First-principles data

With GGA-PBEsol, we obtain for MoVSe4 (space group Pc, No. 7) a mean distance d_avg of the 7 nearest atoms from the Mo site of 2.572 Å.